Calculated properties

1. PdIr3Y4 [P4/mmm]: DFT-HSE06 single-crystal elastic constant C33 205.9 GPa, single-crystal elastic constant C44 54.28 GPa, isotropic Poisson ratio (VRH) 0.332, speed of sound (longitudinal, polycrystalline) 4.234 km s⁻¹, speed of sound (shear waves, polycrystal) 2.126 km s⁻¹, elastic-constant Debye temperature T_D 261.0 K
2. ZnCuTi4 [P4/mmm]: DFT-PBEsol single-crystal elastic constant C33 150.2 GPa, single-crystal elastic constant C44 100.2 GPa, orientationally averaged unscreened plasma frequency 2.940 eV, free-carrier plasma energy in the ab plane 3.169 eV, c-axis Drude plasma frequency 2.418 eV, ρ_0λ averaged over transport directions 16.29 10⁻¹⁶ Ω m²
3. TaTiHfN3 [I4mm]: DFT-PBEsol single-crystal elastic constant C33 527.8 GPa, single-crystal elastic constant C44 115.4 GPa, orientationally averaged unscreened plasma frequency 7.951 eV, free-carrier plasma energy in the ab plane 9.155 eV, c-axis Drude plasma frequency 4.692 eV, ρ_0λ averaged over transport directions 6.546 10⁻¹⁶ Ω m²
4. NbNi6Ge [P-6m2]: DFT-PBEsol single-crystal elastic constant C33 381.1 GPa, single-crystal elastic constant C44 53.86 GPa, isotropic Poisson ratio (VRH) 0.344, speed of sound (longitudinal, polycrystalline) 5.918 km s⁻¹, speed of sound (shear waves, polycrystal) 2.887 km s⁻¹, elastic-constant Debye temperature T_D 428.5 K
5. Zn2Sr3K [P4mm]: DFT-PBEsol single-crystal elastic constant C33 23.30 GPa, single-crystal elastic constant C44 7.48 GPa, orientationally averaged unscreened plasma frequency 3.073 eV, free-carrier plasma energy in the ab plane 3.265 eV, c-axis Drude plasma frequency 2.646 eV, ρ_0λ averaged over transport directions 21.68 10⁻¹⁶ Ω m²
6. TaSiGe [P4/nmm]: DFT-PBEsol single-crystal elastic constant C33 339.6 GPa, single-crystal elastic constant C44 144.3 GPa, isotropic Poisson ratio (VRH) 0.225, speed of sound (longitudinal, polycrystalline) 5.759 km s⁻¹, speed of sound (shear waves, polycrystal) 3.430 km s⁻¹, elastic-constant Debye temperature T_D 449.9 K
7. BaRhGeSi2 [I4mm]: DFT-PBEsol single-crystal elastic constant C33 154.4 GPa, single-crystal elastic constant C44 53.29 GPa, orientationally averaged unscreened plasma frequency 3.921 eV, free-carrier plasma energy in the ab plane 3.826 eV, c-axis Drude plasma frequency 4.106 eV, ρ_0λ averaged over transport directions 19.38 10⁻¹⁶ Ω m²
8. hcp rhenium: DFT-r2SCAN single-crystal elastic constant C33 702.5 GPa, single-crystal elastic constant C44 165.6 GPa, isotropic Poisson ratio (VRH) 0.303, speed of sound (longitudinal, polycrystalline) 5.501 km s⁻¹, speed of sound (shear waves, polycrystal) 2.925 km s⁻¹, elastic-constant Debye temperature T_D 397.1 K; vs expt.: C33 717 GPa (hexagonal, single crystal, 293 K, ultrasonic), C44 168.5 GPa (hexagonal, single crystal, 293 K, ultrasonic), Poisson's ratio 0.286 (hcp (A3)), longitudinal speed of sound 5.36 km/s (298 K), transverse speed of sound 2930 m/s (hcp), Debye temperature 430 K (low-temperature value)
9. AuNaCs2O [P4/mmm]: DFT-PBEsol single-crystal elastic constant C33 50.49 GPa, single-crystal elastic constant C44 9.26 GPa, isotropic Poisson ratio (VRH) 0.265, speed of sound (longitudinal, polycrystalline) 2.538 km s⁻¹, speed of sound (shear waves, polycrystal) 1.436 km s⁻¹, elastic-constant Debye temperature T_D 151.3 K
10. AlSrCsI6 [P312]: DFT-PBEsol single-crystal elastic constant C33 8.26 GPa, single-crystal elastic constant C44 4.18 GPa, isotropic Poisson ratio (VRH) 0.370, speed of sound (longitudinal, polycrystalline) 1.829 km s⁻¹, speed of sound (shear waves, polycrystal) 0.830 km s⁻¹, elastic-constant Debye temperature T_D 76.10 K
11. Pt2BaAs2 [I4/mmm]: DFT-PBEsol single-crystal elastic constant C33 144.7 GPa, single-crystal elastic constant C44 40.92 GPa, orientationally averaged unscreened plasma frequency 5.144 eV, free-carrier plasma energy in the ab plane 5.637 eV, ρ_0λ averaged over transport directions 13.00 10⁻¹⁶ Ω m², product of resistivity and electron mean free path in the ab plane 11.43 10⁻¹⁶ Ω m²
12. Nb5TaN6 [P-62m]: DFT-PBEsol single-crystal elastic constant C33 667.3 GPa, single-crystal elastic constant C44 215.8 GPa, isotropic Poisson ratio (VRH) 0.241, speed of sound (longitudinal, polycrystalline) 8.095 km s⁻¹, speed of sound (shear waves, polycrystal) 4.729 km s⁻¹, elastic-constant Debye temperature T_D 714.4 K
13. Pd2Pt3 [P-3m1]: DFT-HSE06 single-crystal elastic constant C33 318.2 GPa, single-crystal elastic constant C44 14.38 GPa, isotropic Poisson ratio (VRH) 0.421, speed of sound (longitudinal, polycrystalline) 4.044 km s⁻¹, speed of sound (shear waves, polycrystal) 1.494 km s⁻¹, elastic-constant Debye temperature T_D 204.7 K
14. CuCo2Nb [P4/mmm]: DFT-HSE06 (remark: doubtful: a missing or small moment may come from starting with too little spin, or none) single-crystal elastic constant C33 348.2 GPa, single-crystal elastic constant C44 133.5 GPa
15. PdMgSrGe2 [I-4m2]: DFT-PBEsol single-crystal elastic constant C33 139.3 GPa, single-crystal elastic constant C44 49.86 GPa, orientationally averaged unscreened plasma frequency 4.293 eV, free-carrier plasma energy in the ab plane 4.379 eV, c-axis Drude plasma frequency 4.115 eV, ρ_0λ averaged over transport directions 18.49 10⁻¹⁶ Ω m²
16. PoGa2Te4 [I4/m]: DFT (LDA) single-crystal elastic constant C33 69.10 GPa, single-crystal elastic constant C44 18.40 GPa, isotropic Poisson ratio (VRH) 0.184, speed of sound (longitudinal, polycrystalline) 2.802 km s⁻¹, speed of sound (shear waves, polycrystal) 1.744 km s⁻¹, elastic-constant Debye temperature T_D 183.0 K
17. VTiHfN3 [P3m1]: DFT-PBEsol single-crystal elastic constant C33 482.8 GPa, single-crystal elastic constant C44 218.1 GPa, isotropic Poisson ratio (VRH) 0.249, speed of sound (longitudinal, polycrystalline) 7.638 km s⁻¹, speed of sound (shear waves, polycrystal) 4.415 km s⁻¹, elastic-constant Debye temperature T_D 683.3 K
18. LaLuCu2O4 [P-3m1]: DFT-PBEsol single-crystal elastic constant C33 250.6 GPa, single-crystal elastic constant C44 10.67 GPa, isotropic Poisson ratio (VRH) 0.392
19. AlW2MoN4 [P3m1]: DFT-PBEsol single-crystal elastic constant C33 615.3 GPa, single-crystal elastic constant C44 46.78 GPa, isotropic Poisson ratio (VRH) 0.366, speed of sound (longitudinal, polycrystalline) 6.145 km s⁻¹, speed of sound (shear waves, polycrystal) 2.826 km s⁻¹, elastic-constant Debye temperature T_D 422.5 K
20. ScSbS [P4/nmm]: DFT-PBEsol single-crystal elastic constant C33 115.5 GPa, single-crystal elastic constant C44 26.54 GPa, orientationally averaged unscreened plasma frequency 5.474 eV, free-carrier plasma energy in the ab plane 6.641 eV, c-axis Drude plasma frequency 1.299 eV, ρ_0λ averaged over transport directions 14.16 10⁻¹⁶ Ω m²
21. Sn9Si [I-4]: DFT-PBEsol single-crystal elastic constant C33 68.21 GPa, single-crystal elastic constant C44 30.64 GPa, maximum zone-centre phonon frequency ω_max of the modelled cell 312.4 cm-1, isotropic Poisson ratio (VRH) 0.270, estimated Vickers hardness (empirical correlation) 3.677 GPa, speed of sound (longitudinal, polycrystalline) 3.751 km s⁻¹
22. W2GaSi3 [P4mm]: DFT-PBEsol single-crystal elastic constant C33 443.7 GPa, single-crystal elastic constant C44 205.2 GPa, orientationally averaged unscreened plasma frequency 3.571 eV, free-carrier plasma energy in the ab plane 4.113 eV, c-axis Drude plasma frequency 2.101 eV, ρ_0λ averaged over transport directions 18.54 10⁻¹⁶ Ω m²
23. TiAg4Se4 [I-42m]: DFT-PBEsol single-crystal elastic constant C33 60.51 GPa, single-crystal elastic constant C44 10.07 GPa, isotropic Poisson ratio (VRH) 0.378, speed of sound (longitudinal, polycrystalline) 3.422 km s⁻¹, speed of sound (shear waves, polycrystal) 1.514 km s⁻¹, elastic-constant Debye temperature T_D 176.8 K
24. Ba2AuO2Cl [R-3m]: DFT-PBEsol single-crystal elastic constant C33 63.60 GPa, single-crystal elastic constant C44 11.91 GPa, isotropic Poisson ratio (VRH) 0.363, speed of sound (longitudinal, polycrystalline) 3.334 km s⁻¹, speed of sound (shear waves, polycrystal) 1.545 km s⁻¹, elastic-constant Debye temperature T_D 176.8 K
25. AlAg2Lu3 [P-3m1]: DFT-PBEsol single-crystal elastic constant C33 145.6 GPa, single-crystal elastic constant C44 30.56 GPa, orientationally averaged unscreened plasma frequency 3.585 eV, free-carrier plasma energy in the ab plane 3.824 eV, c-axis Drude plasma frequency 3.052 eV, ρ_0λ averaged over transport directions 16.03 10⁻¹⁶ Ω m²
26. InAl2AsBi2 [P3m1]: DFT (LDA) single-crystal elastic constant C33 95.00 GPa, single-crystal elastic constant C44 21.81 GPa, isotropic Poisson ratio (VRH) 0.297, speed of sound (longitudinal, polycrystalline) 3.609 km s⁻¹, speed of sound (shear waves, polycrystal) 1.941 km s⁻¹, elastic-constant Debye temperature T_D 208.4 K
27. ZnSr4 [I4/mmm]: DFT-r2SCAN single-crystal elastic constant C33 28.85 GPa, single-crystal elastic constant C44 10.21 GPa, isotropic Poisson ratio (VRH) 0.238, speed of sound (longitudinal, polycrystalline) 3.084 km s⁻¹, speed of sound (shear waves, polycrystal) 1.808 km s⁻¹, elastic-constant Debye temperature T_D 168.2 K
28. RuHf4 [I4/m]: DFT-PBEsol single-crystal elastic constant C33 230.6 GPa, single-crystal elastic constant C44 68.50 GPa, isotropic Poisson ratio (VRH) 0.302, speed of sound (longitudinal, polycrystalline) 3.912 km s⁻¹, speed of sound (shear waves, polycrystal) 2.085 km s⁻¹, elastic-constant Debye temperature T_D 258.2 K
29. BaAuO2 [P63/mmc]: DFT-PBEsol single-crystal elastic constant C33 97.52 GPa, single-crystal elastic constant C44 6.47 GPa, isotropic Poisson ratio (VRH) 0.402, speed of sound (longitudinal, polycrystalline) 3.141 km s⁻¹, speed of sound (shear waves, polycrystal) 1.272 km s⁻¹, elastic-constant Debye temperature T_D 151.7 K
30. SnAuAs [P3m1]: DFT-PBEsol single-crystal elastic constant C33 112.8 GPa, single-crystal elastic constant C44 52.41 GPa, isotropic Poisson ratio (VRH) 0.365, speed of sound (longitudinal, polycrystalline) 3.369 km s⁻¹, speed of sound (shear waves, polycrystal) 1.554 km s⁻¹, elastic-constant Debye temperature T_D 187.7 K
31. Ni2PtPdGeSi [P4mm]: DFT-HSE06 single-crystal elastic constant C33 360.6 GPa, single-crystal elastic constant C44 78.34 GPa, isotropic Poisson ratio (VRH) 0.336, speed of sound (longitudinal, polycrystalline) 5.251 km s⁻¹, speed of sound (shear waves, polycrystal) 2.612 km s⁻¹, elastic-constant Debye temperature T_D 371.8 K
32. Ca3PN3 [P4/mmm]: DFT-HSE06 single-crystal elastic constant C33 181.0 GPa, single-crystal elastic constant C44 65.37 GPa, isotropic Poisson ratio (VRH) 0.192, speed of sound (longitudinal, polycrystalline) 7.188 km s⁻¹, speed of sound (shear waves, polycrystal) 4.437 km s⁻¹, elastic-constant Debye temperature T_D 584.9 K